Calculated properties

MgNiF6 [R-3]
functional: HSE06 hybrid DFT
calculated band-gap energy: 4.18 eV

La2Ce4O11 [P21/c]
functional: HSE06 hybrid DFT
calculated band-gap energy: 3.69 eV

TaBa2As3 [Pnma, #62]
functional: DD-r²SCANH with spin-orbit coupling
calculated band-gap energy: 1.03 eV

Bi4Cu3La3 [I-43d, #220]
functional: r²SCANh
calculated band-gap energy: 0.72 eV

In4Ga3O13As [R3, #146]
functional: HSE06 hybrid DFT
calculated band-gap energy: 2.62 eV

KBaGaTeO6 [F-43m]
functional: DD-r²SCANH with spin-orbit coupling
calculated band-gap energy: 2.02 eV

Si2(CN2)N2 [Aea2]
functional: HSE06 hybrid DFT
calculated band-gap energy: 5.78 eV

MgYSi2Te6 [R3, #146]
functional: r²SCAN+rVV10
calculated band-gap energy: 0.00 eV

Nb4O11 [C2, #5]
functional: HSE06 hybrid DFT
calculated band-gap energy: 3.35 eV

Cu7Fr [C2/m, #12]
functional: r²SCAN+rVV10
calculated band-gap energy: 0.00 eV

ZnB12H12 [C2/c, #15]
functional: HSE06 hybrid DFT
calculated band-gap energy: 5.77 eV

AsSe2 [C2, #5]
functional: G0W0 with spin-orbit coupling
calculated band-gap energy: 1.86 eV